First-principles data

## G-phase Ta6Co16Ge7
DFT (r2SCAN) results
average volume per atom: 12.5 Å³/atom

## W3CrB3 [No. 63]
DFT (r2SCAN) results
mass per unit volume: 14.40 g/cm3
decomposition energy ΔE_d (compound minus competing phases): 26 meV/atom
cohesion energy: 6.91 eV/atom
density of states at the Fermi level: 0.37 per eV per atom